Simulation summary

MACE-MPA-0 (machine-learned potential) gives Sr₅Pt₄ in #12 an enthalpy of formation of -0.75 eV per atom.
GGA-PBEsol gives Cd3Zn5S6Se2 in P3m1 an enthalpy of formation of -0.68 eV per atom.
LDA predicts that ScBN₂ in #12 (remark: doubtful: it includes the strain energy of another functional's geometry) has an enthalpy of formation of -1.49 eV per atom.
r²SCAN gives TiWNbC₃ in #156 an enthalpy of formation of -0.56 eV per atom.
AM05 gives BaMg₂LaCo in #123 an enthalpy of formation of 0.00 eV per atom.
HSE gives Ir₂Rh₄Al₃Ge₃ in #47 an enthalpy of formation of -0.80 eV per atom.
LDA gives RuIn₂ in #123 (remark: doubtful: it includes the strain energy of another functional's geometry) an enthalpy of formation of -0.08 eV per atom.
HSE predicts that LaGaO3 in Imma has an enthalpy of formation of -2.85 eV per atom.
GGA-PBEsol predicts that cobalt digermanide (CoGe₂) in #139 has an enthalpy of formation of 0.11 eV per atom.
GGA-PBEsol predicts that Nb₇C₂N₅ in #71 (Immm order with 29% unlike pairs) has an enthalpy of formation of -1.06 eV per atom.
GAM gives Sc2MnCdC in P4/mmm an enthalpy of formation of -0.06 eV per atom.
GGA-PBEsol gives InHgGaF₆ in #149 an enthalpy of formation of -2.00 eV per atom.
r²SCAN predicts that Ni3Zn2PtCu9 in Cm has an enthalpy of formation of -0.07 eV per atom.
r²SCAN predicts that IrNi₃Au₆Al₂ in #156 has an enthalpy of formation of -0.02 eV per atom.
r²SCAN gives Co₄FeVS₈ in #160 (remark: doubtful: it includes the strain energy of another functional's geometry) an enthalpy of formation of -0.51 eV per atom.
r²SCAN predicts that SnHg2Mg3Se6 in C2 has an enthalpy of formation of -0.80 eV per atom.